DFT results

crystal	method	remark	reaction threshold energy from thermochemistry at 0 K [eV]
the gas-phase dissociative ionization e⁻ + SiHMe(OEt) → SiH(OEt)⁺ + CH3 + 2 e⁻	CCSD(T)//ωB97X-D3(BJ)	not checked against measurements	10.54